Computed values

layered LiCoO2 by LDA -> unit cell dimension a 2.786 Å, unit-cell parameter c 13.542 Å [experiment: a = 2.815, c = 14.05 Å]
scheelite SrWO4 in I41/a by HSE06+D3 -> mean atomic volume 14 Å^3/atom
Lu5In3 in P63/mcm by optB88-vdW -> E_f -0.3 eV per atom
Ti5Ge3 in P63/mcm by r2SCAN+D3 -> m_spin(Ti) 0.00 μB